DFT results

Q: What does HSE06 give for TaW₄Ru in P3̄m1, #164?
A: The lowest q = 0 optical phonon frequency ν_opt (minus sign if imaginary) is 115.5 cm-1.

Q: What does r2SCAN give for CsHgInCl6 in P312 (remark: doubtful)?
A: The reciprocal of the direction-averaged inverse hole effective mass is 4.651 m₀.

Q: What does r2SCAN give for Zn6Ta3VO16 in Cm?
A: The formation energy from the elements is -2.28 eV atom⁻¹.

Task: estimate the MACE-MPA-0 (machine-learned potential) result for Ta2V4C3N3 in P3m1.
Answer: arithmetic mean of the Voigt and Reuss shear moduli 111.5 GPa, Hill-averaged Young's modulus 289.4 GPa, C11 476.8 GPa, C12 150.9 GPa, C13 139.5 GPa and C33 360.5 GPa